- an O vacancy with added F near the interface of amorphous HfO2 on amorphous InGaZn4O7, 1.8 Å into the amorphous HfO2 from interface 1: r2SCAN (remark: one site in one model; the defect moves or rebonds away from this site; a lower structure may be missing; not checked against measurements) binding energy (positive if bound) relative to a free F atom (Fermi level at the VBM of amorphous InGaZn4O7) 2.76 eV, binding energy (positive if bound) relative to a free F atom (Fermi level at mid-gap of amorphous InGaZn4O7) 3.42 eV, binding energy (positive if bound) relative to a free F atom (Fermi level at the CBM of amorphous InGaZn4O7) 4.08 eV
- V_O + F near the interface of a-HfO₂ on a-InGaZnO₄, 1.9 Å from interface 1 on the amorphous HfO₂ side: HSE06 (remark: one site in one model; includes a wider rearrangement of the stack; a lower structure may be missing; not checked against measurements) binding energy (positive if bound) relative to a free F atom (Fermi level at the VBM of amorphous InGaZnO4) 1.54 eV, binding energy (positive if bound) relative to a free F atom (Fermi level at mid-gap of amorphous InGaZnO4) 2.85 eV, binding energy (positive if bound) relative to a free F atom (Fermi level at the CBM of amorphous InGaZnO4) 4.16 eV
- carbon on the oxygen site with added fluorine near the interface of a-Al₂O₃ on a-InGaZnO₄, 1.2 Å from interface 1 on the amorphous InGaZnO₄ side: r2SCAN (remark: one site in one model; includes a wider rearrangement of the stack; not checked against measurements) binding energy (positive if bound) relative to a free F atom (charge +2 before and after) 4.08 eV, binding energy (positive if bound) relative to a free F atom (charge +1 before and after) 3.91 eV
- V_O + F near the interface of a-SiO₂ on a-InGaZnO₄, 6.4 Å from interface 1 on the amorphous InGaZnO₄ side: r2SCAN (remark: one site in one model; not checked against measurements) binding energy (positive if bound) relative to a free F atom (charge +1 before and after) 6.11 eV
- N vacancy with added F near the interface of Al2O3 on GaN(0001), Al₂O₃/GaN interface 1, gallium-polar (0001) orientation of the GaN, 1.5 Å into the GaN: HSE06 (remark: one site in one model; not checked against measurements) binding energy (positive if bound) relative to a free F atom (charge 0 before and after) 4.92 eV
- V_O + F near the interface of a-HfO₂ on a-In₃GaZn₂O₈, 0.0 Å from interface 2 on the amorphous HfO₂ side: r2SCAN (remark: one site in one model; includes a wider rearrangement of the stack; a lower structure may be missing; not checked against measurements) binding energy (positive if bound) relative to a free F atom (Fermi level at the VBM of amorphous In3GaZn2O8) 3.83 eV, binding energy (positive if bound) relative to a free F atom (Fermi level at mid-gap of amorphous In3GaZn2O8) 4.42 eV, binding energy (positive if bound) relative to a free F atom (Fermi level at the CBM of amorphous In3GaZn2O8) 5.01 eV
- Si dangling bond (backed by three Si) with added F near the interface of SiO2 on Si(001) (model 3), 0.9 Å on the silicon side of interface no. 2: r2SCAN (remark: one site in one model; the site was built around H, so may be tight; a lower structure may be missing; not checked against measurements) binding energy (positive if bound) relative to a free F atom (charge 0 before and after) 5.66 eV, binding energy (positive if bound) relative to a free F atom (Fermi level at the VBM of Si) 5.66 eV, binding energy (positive if bound) relative to a free F atom (Fermi level at mid-gap of Si) 5.66 eV, binding energy (positive if bound) relative to a free F atom (Fermi level at the CBM of Si) 5.57 eV
- regular C-C bond with added F near the interface of SiO2 on the polar faces of 4H-SiC (model 4), interface 1 (SiO₂ on the silicon face, (0001), of 4H-SiC), 1.1 Å into the 4H-SiC: HISS (remark: one site in one model; the passivant doesn't stay bonded at the defect; not checked against measurements) binding energy (positive if bound) relative to a free F atom (charge -1 before and after) 5.40 eV, binding energy (positive if bound) relative to a free F atom (Fermi level at mid-gap of 4H-SiC) 2.57 eV, binding energy (positive if bound) relative to a free F atom (Fermi level at the CBM of 4H-SiC) 4.40 eV
- a Ga dangling bond (backed by two As and one O) with added F near the interface of Al2O3 on cation-terminated In0.5Ga0.5As(001), 0.3 Å into the In0.5Ga0.5As from interface 2, the lower cation-terminated (001) face of In0.5Ga0.5As against Al2O3: r2SCAN (remark: one site in one model; the site was built around H, so may be tight; a lower structure may be missing; the passivant also bonds to other atoms; not checked against measurements) binding energy (positive if bound) relative to a free F atom (charge 0 before and after) 5.58 eV, binding energy (positive if bound) relative to a free F atom (Fermi level at the VBM of In0.5Ga0.5As) 4.71 eV, binding energy (positive if bound) relative to a free F atom (Fermi level at mid-gap of In0.5Ga0.5As) 4.81 eV, binding energy (positive if bound) relative to a free F atom (Fermi level at the CBM of In0.5Ga0.5As) 4.91 eV
- an O vacancy with added F near the interface of amorphous Al2O3 on amorphous SiO2, 0.6 Å into the amorphous Al2O3 from interface 1: HSE06 (remark: one site in one model; a lower structure may be missing; includes a wider rearrangement of the stack; an unsure charge correction; not checked against measurements) binding energy (positive if bound) relative to a free F atom (Fermi level at the VBM of amorphous Al2O3) 4.23 eV